First-principles data

* CaCo2As2 (I4/mmm), neutral cobalt vacancy (V_Co), 25-atom cell, μ_i = μ_i(pure element): DFT-r2SCAN (remark: doubtful: it includes the strain energy of another functional's geometry) formation enthalpy 0.30 eV
* PbVO3 (P4mm), neutral O vacancy (1-fold site), 30-atom cell, from the pure elements: DFT-r2SCAN (remark: doubtful: it includes the strain energy of another functional's geometry) formation enthalpy 4.56 eV
* wurtzite aluminum phosphide (P63mc), neutral aluminum vacancy (V_Al), 48-site supercell, μ_P at the P-rich limit: DFT-PBEsol formation enthalpy 4.04 eV
* Hf3Zr2N5 (C2/m), neutral nitrogen self-interstitial (N_i), 30-atom cell, μ_i = μ_i(pure element): revPBE (remark: doubtful: it includes the strain energy of another functional's geometry) formation enthalpy 3.44 eV
* AuAg9In2 (P4/mmm), neutral indium-on-silver antisite defect (In_Ag) (site 2 of 4), 24-atom cell, μ_i = μ_i(pure element): DFT-r2SCAN formation enthalpy 0.25 eV
* HfTa3C4 (R-3m), neutral hafnium vacancy (V_Hf), 32-atom cell, μ_i = μ_i(pure element): DFT-PBE formation enthalpy 5.91 eV
* Al2AsSb (P1), neutral arsenic-on-antimony antisite defect (As_Sb) (site 3 of 3), 24-atom cell, μ_i = μ_i(pure element): DFT-PBEsol formation enthalpy -0.68 eV
* cubic boron nitride, neutral nitrogen vacancy (V_N), 32-site supercell, μ_B at the B-rich limit: SevenNet-0 (machine-learned potential) formation enthalpy 3.49 eV
* Sn3ZnO4 (Pmm2), neutral oxygen vacancy (V_O) (next to 4 Sn), 32-atom cell, μ_i = μ_i(pure element): PBEsol+D3 (remark: doubtful: it includes the strain energy of another functional's geometry) formation enthalpy 4.26 eV
* Ga2AsSb (Pmm2), neutral Ga vacancy (next to 3 As and 1 Sb), 24-atom cell, from the pure elements: DFT-PBE formation enthalpy 2.45 eV
* NbSSe (P-6m2), neutral niobium vacancy (V_Nb) (next to 6 S), 24-atom cell, μ_i = μ_i(pure element): DFT (LDA) (remark: doubtful: it includes the strain energy of another functional's geometry) formation enthalpy 5.96 eV
* CdHgTe2 (P-4m2), neutral Te-on-Hg antisite, 32-atom cell, from the pure elements: PET-OMAD-S (machine-learned potential) formation enthalpy 1.66 eV